Computed values

Ca3ScCoO6 [R-3c]
functional: HSE06
calculated widest DOS gap near the Fermi level EF: 4.636 eV
calculated energy separation between the highest filled and lowest empty states: 4.636 eV

GeSiC [Cm]
functional: BEEF-vdW
remark: doubtful: it includes the strain energy of another functional's geometry
formation energy per atom: 0.39 eV atom⁻¹

manganese silver selenide (MnAg3Se4) [I-42m], (100) slab, 5.8 Å thick
functional: r²SCAN+rVV10
magnetic moment per atom: 0.25 Bohr magnetons per atom

cobalt germanide (Co2Ge), (100) surface slab, around 7 angstroms thick, outermost cobalt swapped out for iridium
functional: HSE06
calculated bandgap energy: 0.00 eV

ZrGe3O8 [P2]
functional: HISS
shear modulus (VRH average): 95.87 GPa
Young's modulus (Voigt–Reuss–Hill average): 256.1 GPa
energy of mixing ΔE_mix (reference states: GeO2 and ZrO2, both in space group Pbcn): 56.28 meV per atom
Poisson's ratio (Voigt–Reuss–Hill average): 0.336
longitudinal wave speed cL in a polycrystal: 7.888 km s⁻¹
transverse wave speed cT in a polycrystalline solid: 3.922 km s⁻¹

Mg6MnGa2 intermetallic [P-62m], (10-10) slab, 13.9 Å thick
functional: LDA
remark: not the ground state
electron work function: 4.00 eV

β-cristobalite SiO2 [I-42d], bismuth dopant on a silicon site, dopant: Bi, 25%
functional: MGGAC
total spin moment per cell: 0.999 μ_B
largest on-site spin moment: 0.283 μ_B

Sc2SbS [R-3m], (11-20) slab, 9.5 Å thick
functional: HSEsol+SOC
calculated bandgap energy: 0.00 eV